First-principles data

Ti2V2Si3Pd in No. 6 was studied in PBE, where its formation energy equals -0.46 eV/atom.